DFT results

When Mo$_{4}$Co$_{3}$ [P6/mmm, #191] is calculated with HISS, the computed VBM–CBM gap is 0.00 eV.

We ran TM on a two-dimensional structure of SnGeS$_{2}$Se$_{2}$ [Cm, #8] (layer count 1) (remark: doubtful: it includes the strain energy of another functional's geometry) and found that its formation energy is -0.33 eV atom⁻¹.